First-principles data

Q: What does r2SCAN meta-GGA give for substitutional Mn on the Ni site at the Σ3 (112)[1-10] symmetric tilt grain boundary of CsCl-type NiAl (one solute atom per 0.80 nm²) (remark: not checked against measurements)?
A: The minimum segregation energy over all sites, relative to a substitutional site in bulk NiAl (negative if bound) is -0.33 eV.